At the r2SCAN+rVV10 level, 2H-MoS2 (P63/mmc) with O on 6.25% of the S sites (2.3×10²¹ cm⁻³) (bulk layered crystal, periodic array of neutral dopants, at the undoped r2SCAN+rVV10 lattice, site symmetry 3m) (remark: not checked against measurements) shows an average bond length around O of 2.080 Å, a deviation of the oxygen position from the ideal site of 0.46 Å and an average bond length of the replaced host atom before doping of 2.405 Å.